Within r2SCAN meta-GGA, the Au interstitial (Au_i) in tungsten(VI) oxide [P21/c, no. 14] (remark: a lower state may be missing; the spin is unsure; this charge state isn't settled) is found to have a local magnetic moment on the Au atom in charge state +4, within its PAW sphere of 0.33 μB.